Simulation summary

ScTiN2 (space group I4_1/amd, no. 141), wavelength: 555, thickness: 200 by GGA-PBEsol => lowest principal plasma energy 4.77 eV, principal plasma energy ratio ħω_p,mid/ħω_p,max 1, spectral reflectance at 555 nm 16 %, −ε′/ε″ (555 nm) 0.00, perceptual lightness L* 49, CIELAB red–green component 13